Simulation summary

When the splitting of SiI2OCH(CH3)2* into CH3CH(CH3)O* and SiI2* on the C54-TiSi2(111) surface with silicon as the outermost layer is calculated with harmonic transition-state theory on rev-vdW-DF2 (remark: this method missed its lab check on barriers), the log10 kf(200 °C) in s⁻¹ is 7.1, the log10 kf(300 °C) in s⁻¹ is 8.2, the log10 kf(400 °C) in s⁻¹ is 8.9 and the log₁₀(k_−1/s⁻¹), reverse step, per site with θ = 1 for each reacting adsorbate, T = 300 °C is 10.0.
We ran rev-vdW-DF2//r2SCAN+rVV10 on tetrakis(dimethylamido)hafnium adsorbed on a full inhibitor layer of butyltrihydroxysilane (bound by Si(nBu)(OH)3 + H* → SiC4H11O2* + H2O; 2.8 per nm²) on a-SiO2 with a surface OH coverage of 4.1 per nm² (cell footprint 1.45 nm²) (remark: not checked against measurements; one patch of a glass that a learned potential made; the slab has a lower form) and found that its molecular adsorption energy (negative if bound) is -1.20 eV.
When the etch step (*Si)2(*SiCl)SiCl + H(g) → (*Si)2SiHCl + *SiCl• (H• breaking the Si-Si dimer bond) on Si(100)-(2×1) surface with every surface dimer terminated by one Cl per atom (simulation cell with a 1.18 nm² cross-section parallel to the surface) is calculated with RPBE//r2SCAN+rVV10 (remark: not checked against measurements), the initial-state adsorption energy E_ads (negative values indicate binding) is 0.09 eV and the reaction energy referenced to the separated reactants is -0.97 eV.
We ran DFT (r2SCAN) on substitutional Ta on the Ru site at the maximum of the generalized stacking fault energy (GSFE) curve for 1/3[-12-10] slip on the (10-10) plane in ruthenium metal (No. 194) and found that its QTAIM charge of Ta in the site adjacent to the fault plane is 1.41 e, its nearest-neighbor distance of Ta on the site nearest the fault plane is 2.55 Å, its Bader charge on Ta in the bulk-like region far from the fault is 1.40 e, its shortest bond length of Ta in the bulk-like region away from the fault is 2.672 Å and its relaxation volume at a bulk-like site far from the fault plane is 4.2 Å³.